{"compound": "InS2Sc", "space_group": "R-3m", "method": "PBEsol", "remark": "doubtful: the gap is so narrow that the bands may be inverted", "mean electron mass [electron masses]": 0.95}
{"compound": "BGa4Sb5", "space_group": "I-4", "method": "HISS", "remark": "doubtful", "mean electron mass [electron masses]": 0.26}
{"compound": "Cl4H2LiRb", "space_group": "I422", "method": "PBEsol+D3(BJ)", "mean electron mass [electron masses]": 0.49}
{"compound": "Al2Mg2S3Te2", "space_group": "P-3m1", "method": "PBEsol+D3", "mean electron mass [electron masses]": 0.34}
{"compound": "Ag2I4Sr", "space_group": "C2/m", "method": "LDA", "mean electron mass [electron masses]": 0.27}
{"compound": "K2TiTeO6", "space_group": "Fm-3m", "method": "LDA", "mean electron mass [electron masses]": 0.45}
{"compound": "LiBS2", "space_group": "I-42d", "method": "HSE06", "mean electron mass [electron masses]": 0.40}
{"compound": "CdCl2FTl", "space_group": "P21/m", "method": "rVV10", "mean electron mass [electron masses]": 0.66}
{"compound": "Be4CN8Si3", "space_group": "C2", "method": "PBEsol", "mean electron mass [electron masses]": 0.65}
{"compound": "Ag2Hg4B2Se3S5", "space_group": "P1", "method": "r2SCAN", "mean electron mass [electron masses]": 0.10}
{"compound": "Cl6Cs2PbZn", "space_group": "Fm-3m", "method": "PBEsol", "mean electron mass [electron masses]": 0.33}
{"compound": "RbKO", "space_group": "F-43m", "method": "LDA", "mean electron mass [electron masses]": 0.36}
{"compound": "AgCsMgTe2", "space_group": "Cmme", "method": "optPBE-vdW", "mean electron mass [electron masses]": 0.30}
{"compound": "Ag2MgS4Sn", "space_group": "P-42m", "method": "rVV10", "remark": "doubtful: the gap is so narrow that the bands may be inverted", "mean electron mass [electron masses]": 0.10}
{"compound": "B2F2O3Pb", "space_group": "P31m", "method": "r2SCAN+rVV10", "mean electron mass [electron masses]": 0.97}
{"compound": "CaK2Rb2Sb4Sr3", "space_group": "Fmm2", "method": "SG4", "mean electron mass [electron masses]": 0.21}
{"compound": "LaMgNO", "space_group": "P4/mmm", "method": "LAK", "mean electron mass [electron masses]": 0.26}
{"compound": "AlAsO4", "space_group": "Cmmm", "method": "TASK", "mean electron mass [electron masses]": 0.37}
{"compound": "Na4ZnAs2", "space_group": "R-3m", "method": "PBEsol", "mean electron mass [electron masses]": 0.15}
{"compound": "Al4PAs3", "space_group": "Pmm2", "method": "r2SCAN", "mean electron mass [electron masses]": 0.31}
{"compound": "Ga2SSe2", "space_group": "Cm", "method": "HLE17", "mean electron mass [electron masses]": 0.35}
{"compound": "Ag2C3CuN3Se3", "space_group": "Cm", "method": "LDA", "mean electron mass [electron masses]": 0.44}
{"compound": "GaAl2N2P", "space_group": "P21", "method": "N12", "remark": "doubtful", "mean electron mass [electron masses]": 0.43}
{"compound": "AlKTe2", "space_group": "I-42d", "method": "LDA", "mean electron mass [electron masses]": 0.22}
{"compound": "CsI6In2La", "space_group": "R3", "method": "PBEsol", "remark": "doubtful: two programs disagree under PBEsol", "mean electron mass [electron masses]": 7.74}
{"compound": "Ag5Ba2BiS3Se3", "space_group": "Cm", "method": "BEEF-vdW", "mean electron mass [electron masses]": 0.55}
{"compound": "AlCaHfIr", "space_group": "F-43m", "method": "HSE06", "mean electron mass [electron masses]": 0.82}
{"compound": "Ba2ZrPdO6", "space_group": "Fm-3m", "method": "r2SCAN", "remark": "doubtful", "mean electron mass [electron masses]": 0.38}
{"compound": "Ge2I6V", "space_group": "C2/m", "method": "rVV10", "mean electron mass [electron masses]": 0.40}
{"compound": "CuGeS4Y", "space_group": "I-4", "method": "r2SCAN", "remark": "doubtful: it relaxed to a cell whose proportions differ from the given one's by over 8%", "mean electron mass [electron masses]": 2.20}
{"compound": "Mg2Cd3ZnSe6", "space_group": "C222", "method": "r2SCAN", "mean electron mass [electron masses]": 0.15}
{"compound": "H2O2ScY", "space_group": "P-4m2", "method": "HSE06", "mean electron mass [electron masses]": 0.79}